Computed values

| compound | case | method | remark | phonon thermal conductivity normal to the c-axis at 300 K [W/(m·K)] | κph(300 K) along c [W/(m·K)] |
|---|---|---|---|---|---|
| 4H-SiC | manganese interstitial defect (Mn_i), 4H phase, 1 × 10^20 cm^-3 of defects with charge +1, ignoring phonon scattering by free carriers | HSE06 (partly with r2SCAN force constants) + T-matrix and Boltzmann transport | the same calculation in r2SCAN missed its lab check on dopants that give free carriers; the defect's scattering is probably a little low | 246 | 212 |